- amorphous GaZnO_x (Ga/Zn = 1/1), Zn atom (neighbours O at 1.95, 2.00 and 2.00 Å; H at 1.73 Å; nearest metal Ga at 2.93 Å; 1.73 Å from the defect) at an O vacancy holding one H (charge +1; as H on metal; the missing O was bonded to 1 Ga and 3 Zn; nearest metals Zn at 1.7 Å, Zn at 2.0 Å, Ga at 2.1 Å, Zn at 2.9 Å and Ga at 3.4 Å): r2SCAN ΔSCF (remark: not checked against measurements; a learned potential made the glass; without the cell's charged background, about 0.2 eV higher per unit of positive charge) Zn 2p core-level binding energy shift relative to the Zn average in the defect-free film 0.36 eV
- anatase TiO2 (I41/amd), Cr on Ti's site, charge 0, spin 1, about C2v symmetry, nucleus: Ti with 6 O at 1.86 to 2.04 Å, 3.02 Å from the atom with the most spin, mean of 2 alike: HSE (remark: hardly checked against measurements for such a metal) ⁴⁷Ti isotropic hyperfine coupling constant -3.09 MHz, dipolar hyperfine constant T for ⁴⁷Ti (A∥ = a_iso + 2T) -0.32 MHz
- amorphous SiO2 with 4.1 OH per nm², band of the O-H stretch of OH bonded to Si (one mode per cell) at the reacting site after the step O-H* + O-HfI3* → (O)2HfI2* + HI (earlier: HfI4 binds at O-H and loses I as HI), 1.5 nm² cell: GGA-PBEsol (remark: one small patch, and a learned potential made the glass; the product may have lower forms) mean internuclear distance r of the bonds taking part in the stretch 0.973 Å
- reactant complex of the gas-phase reaction Mo(MeCp)(CO)2(NO) + SiH(OSiH3)3 → MoH(CO)2(NO) + Si(OSiH3)3(cyclo[C(CH3)CHCHCHCH]), singlet; second reactant: a molecular model of a hydride; surface modeled: silica: ωB97X-D3(BJ) molar entropy at 298 K and 1 bar referenced to the isolated reactants -188.7 J/(mol K), Hirshfeld charge of the first reactant fragment 0.09 e
- 4H-SiC (P6_3mc), Ga substituting for Si next to a vacant C site, 4H polytype, charge 0, spin 1/2, on the hexagonal site of Si and the quasi-cubic site of C, about Cs symmetry, nucleus: Si with 3 C at 1.87 to 1.89 Å, with the most spin: HSE (remark: the isotropic part lacks core polarization) isotropic HFCC of ²⁹Si -394 MHz, ²⁹Si anisotropic hyperfine parameter b (with A∥ = a + 2b) -47.7 MHz
- zinc-blende GaP, N substituting for P next to O substituting for P, Cs-symmetric defect, net charge +1: PBEsol at r2SCAN's lattice minimum N-Ga bond distance at the defect in the 64-site cell with one k-point 1.960 Å, mean bond length d_O–Ga from the defect O to its 3 nearest Ga atoms (64-atom host supercell, 1×1×1 k-mesh) 2.014 Å
- amorphous SiO2 with one OH group to six Si (modelled as Si36O75H6), reaction Si-O + CH3OH → Si-OCH3 + H-O of one molecule with one Si-O bond, at one 1.61 Å bond picked as typical, with the attacked Si bonded to 4 O, and the leaving O to 2 Si at an angle of 156° to the bond: r2SCAN+rVV10 (remark: barely checked against measurements; the glass is a bond-switching model; probably about 0.2 eV too low, to judge by coupled cluster on molecules) energy of the transition state with respect to the separated reactants (free molecule and glass) 1.48 eV, E_TS − E(lowest state of the molecule beside the bond) 2.01 eV
- 4H-SiC (P63mc) with Ti on 1.56% of the C sites (7.6×10²⁰ cm⁻³), periodic array of neutral dopants, site beside 4 Si (quasi-cubic), at the undoped r2SCAN lattice, site symmetry m, no spin-orbit coupling: LAK on r2SCAN geometries (remark: not checked against measurements) conduction band edge shift ΔE_c on doping (lowest split level) -0.106 eV, spectral weight of the lowest level of the split conduction band edge 19 %, shift with doping of the next-to-lowest level of the split conduction band minimum (CBM) -0.058 eV, spectral weight carried by the second-lowest level arising from the conduction-band-edge splitting 26 %, shift ΔE of the third-lowest CBM-derived level upon doping 0.027 eV, share of spectral weight in the third-lowest sublevel of the split CBM 11 %